{"compound": "orthorhombic TaCuGe (tantalum copper germanide)", "space_group": "Pnma", "system": "neutral Ta vacancy, 24-atom cell, from the pure elements", "method": "DFT-PBEsol", "formation energy [eV]": 1.72}
{"compound": "IrCoGe2", "space_group": "Fm-3m", "method": "SCAN+rVV10", "magnetic moment [μB per atom]": 0.44}
{"compound": "orthorhombic intermetallic CaIn2SnBi2", "space_group": "Pmc2_1", "method": "DFT-PBEsol", "lowest optical phonon at the zone centre (negative if imaginary) [cm⁻¹]": 29.18}
{"compound": "triclinic In3La2S2Se4Y", "space_group": "P-1", "method": "DFT (r2SCAN)", "hole mass (harmonic mean over directions) [m_e]": 0.353, "energy of mixing from La2YIn3S6 and La2YIn3Se6 in the C2/m structure [meV/atom]": -2.330}
{"compound": "cubic intermetallic UNi2Sn", "space_group": "Fm-3m", "system": "neutral Sn vacancy, 32-atom cell", "method": "DFT-PBEsol", "largest spin moment on one atom [μB]": 1.269}
{"compound": "Hf2Ge", "space_group": "I4/mcm", "system": "La substituting for Hf, 1 in 16", "method": "DFT-PBEsol", "density of states within about 0.4 eV of the Fermi level [states/eV per atom]": 0.517}
{"compound": "cubic intermetallic CoPt3", "space_group": "Pm-3m", "method": "PBEsol+SOC", "density of states within about 0.4 eV of the Fermi level [states/eV per atom]": 1.331, "largest spin moment on one atom [μB]": 1.829, "largest orbital moment on one atom, in size [μB]": 0.051, "experimental value": "ordered moment = 1.64 μB (L1_2 ordered, for Co, bulk, chemically ordered, polarized neutron scattering)"}
{"compound": "Fe2Nb2O7", "space_group": "C2/m", "system": "(010) surface, 12.1 Å film", "method": "DFT-PBEsol", "surface energy [J/m²]": 0.40}
{"compound": "Rb2KPdF6", "space_group": "I4/m", "method": "r²SCAN-L", "density of states within about 0.4 eV of the Fermi level [states/eV per atom]": 0.304}
{"compound": "tetragonal intermetallic Ti2Pd2In(100) surface", "space_group": "P4/mbm", "system": "14.7 Å film", "method": "DFT-PBEsol", "work function [eV]": 3.94}
{"compound": "monoclinic ZrTiO4 (zirconium titanium oxide)", "space_group": "P2/c", "system": "(010) face, 5.1 Å film", "method": "PBEsol+U", "ionization energy [eV]": 7.90}
{"compound": "monoclinic Ge5Se12Sn", "space_group": "C2", "method": "DFT-PBEsol", "electron effective mass [electron masses]": 1.00}